First-principles data

At the optB86b-vdW level, the gold silver germanide Au2AgGe [Amm2, #38] (same cell size and shape as Au2AgSn) shows an electronic DOS in a window of about ±0.2 eV centered on the Fermi energy of 0.371 states/eV per atom.
At the PBE+U level, the lanthanum gallium manganese oxide La3Ga5MnO14 [P321, #150] shows a theoretical lowest unoccupied minus highest occupied band energy on the Brillouin-zone sampling grid (can exceed the band gap, 0 if smaller than 0.1 eV) of 2.13 eV.